Simulation summary

| compound | symmetry | system | theory | remark | result |
|---|---|---|---|---|---|
| InB2N3 | Cmc21 | -1.5% biaxial strain in the (100) plane | PBEsol | - | energy difference ΔE with respect to the unstrained lattice 8.675 meV/atom; mean biaxial stress (tension positive) -11.45 GPa |
| HfZrN₂ | P4/mmm, No. 123 | P = 9 GPa | PBEsol | without LO-TO splitting | top zone-centre optical mode 556 1/cm |
| PbGe5 | P21 | -2% biaxial strain in the (001) plane | PBEsol | - | cell volume per atom 22.1 Å3/atom |
| AlInN₂ | P4/mmm, No. 123 | - | PBEsol | - | heat of formation -0.35 eV/atom |